DFT results

compound	space group	method	result
PbFe2(P2O7)2	P-1	r2SCAN+U shifted to the HSE06 gap	refractive index at 589 nm (at 43° from a) 1.83; refractive index at 589 nm (at 43° from b) 1.85; refractive index at 589 nm (at 41° from c) 1.88
RbLiTeCl6	P312	r2SCAN+rVV10 shifted to the HSE06 gap	refractive index at 589 nm (across c) 2.03; refractive index at 589 nm (along c) 2.00
BaSO3	P21/m	r2SCAN shifted to the HSE06 gap	refractive index at 589 nm (at 19° from c) 1.71; refractive index at 589 nm (along b) 1.79; refractive index at 589 nm (at 35° from a) 1.80
MnCr2TaO8	Cmmm	r2SCAN+U shifted to the HSE06 gap	refractive index at 589 nm (along a) 2.82; refractive index at 589 nm (along b) 2.43; refractive index at 589 nm (along c) 1.71
NiTl2Li3O6	C2/m, No. 12	r2SCAN+U shifted to the HSE06 gap	refractive index at 589 nm (at 42° from c) 2.29; refractive index at 589 nm (along b) 2.43; refractive index at 589 nm (at 25° from a) 2.53
PaRhSbH	P3m1	r2SCAN shifted to the HSE06 gap	refractive index at 589 nm (across c) 3.95; refractive index at 589 nm (along c) 5.02
triclinic CaSi2O5	-	r2SCAN shifted to the HSE06 gap	refractive index at 589 nm (at 11° from a) 1.71; refractive index at 589 nm (at 36° from c) 1.72; refractive index at 589 nm (at 53° from b) 1.74
K2SeI6	I4/m	r2SCAN+rVV10 shifted to the HSE06 gap	refractive index at 589 nm (across c) 4.44; refractive index at 589 nm (along c) 3.67
CuCa2LiN2	P42/mnm, No. 136	r2SCAN shifted to the HSE06 gap	refractive index at 589 nm (across c) 2.98; refractive index at 589 nm (along c) 2.62
(C2H6OS)(CHBr3)	Cc, No. 9	r2SCAN+rVV10 shifted to the HSE06 gap	refractive index at 589 nm (at 34° from c) 1.68; refractive index at 589 nm (along b) 1.80; refractive index at 589 nm (at 30° from a) 1.82
CsKPo2	P-6m2	r2SCAN+rVV10 shifted to the HSE06 gap	refractive index at 589 nm (across c) 2.02; refractive index at 589 nm (along c) 3.44
Zn7Ca2F18	P-1, No. 2	r2SCAN shifted to the HSE06 gap	refractive index at 589 nm (at 26° from c) 1.50; refractive index at 589 nm (at 41° from b) 1.50; refractive index at 589 nm (at 18° from a) 1.51
Zn3MnSe4	I-42m	r2SCAN shifted to the HSE06 gap	refractive index at 589 nm (across c) 2.60; refractive index at 589 nm (along c) 2.61
YTeBr	Pmmn, No. 59	r2SCAN+rVV10 shifted to the HSE06 gap	refractive index at 589 nm (along a) 2.59; refractive index at 589 nm (along b) 2.89; refractive index at 589 nm (along c) 2.39
Sn2ZnBeAs4	I-42m, No. 121	r2SCAN shifted to the HSE06 gap	refractive index at 589 nm (across c) 3.96; refractive index at 589 nm (along c) 4.22
Tb3FeAlS7	P63	r2SCAN shifted to the HSE06 gap	refractive index at 589 nm (across c) 2.48; refractive index at 589 nm (along c) 2.52